Calculated properties

Ag$_{5}$S$_{3}$ (P$\bar{1}$) was studied in r²SCAN+rVV10, where its formation energy per atom equals -0.06 eV per atom.